[HSE06@PBE] tin(IV) oxide (SnO2) (R32): calculated E_g^dir = 3.714 eV [expt.: SnO2 (P42/mnm): band gap = 3.6 eV (n-type)]
[HSEsol] Al3PAs2 (P3m1): calculated E_g^dir = 2.943 eV